Computed values

Q: What does r2SCAN give for orthorhombic perovskite neodymium scandate?
A: The high-frequency dielectric constant is 4.53.